NbMoSe4 in Pm, monoclinic by r2SCAN+D3(BJ) => volume 21.0 Å3/atom